First-principles data

| compound | symmetry | system | method | remark | result |
|---|---|---|---|---|---|
| bulk ZnTe (F-43m) in which In substitutes for 6.25% of the Zn (N_In = 1.1×10²¹ cm⁻³) | - | periodic dopant array, charge state q = 0, cell fixed to the undoped r2SCAN+rVV10 lattice, no SOC | DFT-r2SCAN | not checked against measurements; its carriers are neither clearly free nor bound | calculated mean position of the majority-spin In s level in the band gap with respect to the valence band top 1.75 eV; calculated E − EV at the bottom of the majority-spin In s gap level 1.51 eV; calculated top of the majority-spin-channel In s defect band in the gap, referenced to the VBM 1.84 eV; electron filling of the spin-majority In s-derived gap level 95 %; on-site In contribution to the majority-channel In s state in the forbidden gap 35 % |
| 4H-SiC | - | vanadium substituting for Si complexed with a missing C atom, minimum-energy configuration at every charge state | DFT-HSE06 | not checked against measurements | change in charged-state formation energy at EF = VBM, q = +1, hydrostatic ΔV/V = -1.5% 0 meV; change in charged-state formation energy at EF = VBM, q = +1, hydrostatic ΔV/V = +1.5% -13 meV; E_form(ε_biax = -2%) − E_form(ε_biax = 0), (001) plane, q = +1, EF = EV 50 meV; E_form(ε_biax = +2%) − E_form(ε_biax = 0), (001) plane, q = +1, EF = EV -51 meV; change in defect formation energy at -1% strain under uniaxial stress along [100] for charge state +1, most favorable orientation, Fermi level at the VBM 66 meV; change in defect formation energy at +1% strain under uniaxial stress along [100] for charge state +1, most favorable orientation, Fermi level at the VBM 12 meV |
| In-Ga-Zn oxide (amorphous, 1:4:1 metal atomic ratio) | - | O atom (bonded to 1 Ga and 2 Zn; 3.69 Å from the defect) at an O vacancy holding two H (charge +2; as one H on metal and a hydroxyl; the missing O was bonded to 3 Ga and 1 Zn; nearest metals Ga at 1.8 Å, Ga at 2.0 Å, Ga at 2.4 Å, Zn at 2.7 Å and Ga at 3.5 Å) | DFT-r2SCAN | not checked against measurements; a learned potential made the glass; without the cell's charged background, about 0.2 eV higher per unit of positive charge; with the core hole its sign may differ | initial-state oxygen 1s core-electron binding energy minus its mean value in the film without defects -0.62 eV; ΔEB(O 1s, initial state) with respect to the same site in the defect-free cell 0.06 eV |
| In diffusion along the Σ3 (112)[1-10] symmetric tilt grain boundary in bcc Mo | - | - | DFT-PBEsol | the same calculation in r2SCAN missed its lab check | Em of the substitutional In–Mo vacancy pair along [11̄0] 1.64 eV; Em of the substitutional In–Mo vacancy pair along [111̄] 1.38 eV |
| bare β-Ga₂O₃ (010) surface | - | surface O atom (bonded to Ga, and to Hf of the adsorbate; 0.8 Å above the adsorbate-free surface's top heavy atom) beside the adsorbed product of the step Hf(NMe2)4 → Hf(NMe2)3* + NMe2*, adsorption density 0.73 nm⁻² | PBEsol ΔSCF on r2SCAN+rVV10 geometries | its lab check passed, but had no case like this; the surface is metastable, as it has a lower form; the product may have lower forms | binding energy Eb of the oxygen 1s level with respect to the vacuum level of the surface without adsorbates (calibrated to one measured line) 536.63 eV; O 1s core-level shift with respect to the substrate line 0.20 eV |
| wurtzite AlN | - | Li(Al)–Zn(Al) pair, charge 0, spin 3/2, about Cs symmetry, nucleus: Al with 4 N at 1.87 to 1.89 Å, 1.89 Å from the atom with the most spin, mean of 2 alike, the lower in isotropic coupling's size of 2 such | r2SCAN on HSE06 geometries | - | e²qQ/h of ²⁷Al 3.55 MHz; spin-up minus spin-down electron count in the atom's Voronoi cell -0.004 electrons |
| Gd on the Al site at the 180° domain boundary on the (101̄0) plane in wurtzite AlN | - | IDB* zigzag inversion boundary, net charge 0 on the defect, defect density on the wall 1 per 185 Å², wall moving as a whole flat front | r2SCAN+rVV10 | not checked against measurements | energy barrier for the DW to step through the point defect, easy direction of motion 5.989 eV; harder-direction activation barrier for a domain-wall step across the defect 6.137 eV; overall DW propagation barrier across the defect site (easier direction) 6.104 eV; overall energy barrier for the domain wall to pass the defect, harder direction 6.148 eV; clean-wall barrier for an equal wall area 6.034 eV |
| rutile SnO₂ | P4₂/mnm | Ni(Sn) center, charge -1, spin 3/2, about D2h symmetry, nucleus: O with 3 Sn at 2.06 to 2.07 Å, 4.65 Å from the atom with the most spin, mean of 2 alike | DFT-HSE06 | the ground state is unsure | Np↑ − Np↓ in the atom's PAW sphere 0.007 electrons |
| amorphous InGaZnO₄ surface model (OH coverage = 6.9 nm⁻²) | - | band of the bend of OH bonded to Ga and In (the lower in wavenumber of 2 such; one mode per cell) at the reacting site before the step O-GaMe2* + H2O → O-GaMe(OH)* + CH4 (earlier: GaMe3 binds at O-H and loses Me as CH4), simulation cell of 1.2 nm² | DFT-PBEsol | such values missed their lab check in r2SCAN+rVV10; one small patch, and a learned potential made the glass; noisy force constants | vibrational frequency in the harmonic approximation 807 cm-1 |
| surface-hydroxylated m-HfO₂(1̄11) (2.3 OH_t and 2.3 OH_br per nm²) | - | surface O atom (bonded to H and Hf, and to B of the adsorbate; 0.1 Å above the adsorbate-free surface's top heavy atom) beside intact adsorbed BMe3, adsorption density 0.76 nm⁻² | PBEsol ΔSCF on r2SCAN+rVV10 geometries | its lab check passed, but had no case like this | binding energy Eb of the oxygen 1s level with respect to the vacuum level of the surface without adsorbates (calibrated to one measured line) 536.86 eV; O 1s core-level shift with respect to the substrate line 1.51 eV |
| α-Al₂O₃ | - | Ta(Al) center, spin magnetic moments of 0 and 1 μB in charge states +2 and +1, respectively | DFT-r2SCAN | such barriers missed their lab check, and real ones can be far lower | Marcus electron-capture barrier, q = +2 1.05 eV; classical barrier for hole capture at charge state +1 (configuration-coordinate diagram) 1.52 eV; Marcus barrier for hole capture in charge state +1 1.34 eV |
| ZrN | Fm3̄m | Ga(N) center | DFT-r2SCAN | not checked against measurements | heat of solution of gallium (references: bulk Ga, N₂) 6.57 eV |